Calculated properties

Task: estimate the DFT (PBEsol) result for a (110)-oriented zinc-blende SiGe surface (H-capped slab of thickness 7.8 Å).
Answer: ionization energy 4.5 eV